First-principles data

monoclinic hafnium dioxide in P2₁/c, No. 14, interstitial Br atom, in the lowest form on its migration path; HSE06 (remark: a rival form or path lies close; not checked against measurements); relaxation volume (charge +1, Fermi level at the valence band top): 20.3 Å³; relaxation volume (charge +1, Fermi level at the conduction band bottom): 20.3 Å³
4H-carborundum, vacant Si site, in its lowest form at each charge; HSE06 (remark: not checked against measurements); relaxation volume (charge -1, Fermi level at the valence band top): 2.4 Å³; relaxation volume (charge -1, Fermi level at the conduction band bottom): 2.1 Å³; slope of the formation energy with tensile biaxial strain in the (001) plane (charge -1, Fermi level at the valence band top): -34 meV/%; slope of the formation energy with tensile strain under uniaxial stress along [100] (charge -1, Fermi level at the valence band top): -13 meV/%
elemental silicon (Si), Zn substitutional, in its lowest form at each charge; HSE06; relaxation volume (charge -1, Fermi level at the valence band top): 2.9 Å³; relaxation volume (charge -1, Fermi level at the conduction band bottom): 5.7 Å³; slope of the formation energy with tensile biaxial strain in the (001) plane (charge -1, Fermi level at the valence band top): -22 meV/%; slope of the formation energy with tensile strain under uniaxial stress along [110] (charge -1, Fermi level at the valence band top, minimum over orientations): -36 meV/%; slope of the formation energy with tensile strain under uniaxial stress along [110] (charge -1, Fermi level at the valence band top, maximum over orientations): 16 meV/%
aluminium nitride (AlN), interstitial H atom, in the lowest form on its migration path; r²SCAN (remark: a rival form or path lies close; not checked against measurements); relaxation volume (charge +1, Fermi level at the valence band top): 5.5 Å³; relaxation volume (charge +1, Fermi level at the conduction band bottom): 12.3 Å³
wurtzite GaN in P63mc, P on N's site next to interstitial F, in its lowest form at each charge; HSE06 (remark: not checked against measurements); relaxation volume (charge -1, Fermi level at the valence band top): 22.3 Å³; relaxation volume (charge -1, Fermi level at the conduction band bottom): 16.2 Å³; slope of the formation energy with tensile biaxial strain in the (001) plane (charge -1, Fermi level at the valence band top): -382 meV/%; slope of the formation energy with tensile strain under uniaxial stress along [100] (charge -1, Fermi level at the valence band top, minimum over orientations): -137 meV/%; slope of the formation energy with tensile strain under uniaxial stress along [100] (charge -1, Fermi level at the valence band top, maximum over orientations): -115 meV/%
alpha-Al2O3 in R-3c, interstitial Ag, in the lowest form on its migration path; r²SCAN (remark: a rival form or path lies close; not checked against measurements); relaxation volume (charge +2, Fermi level at the valence band top): 22.1 Å³; relaxation volume (charge +2, Fermi level at the conduction band bottom): 38.0 Å³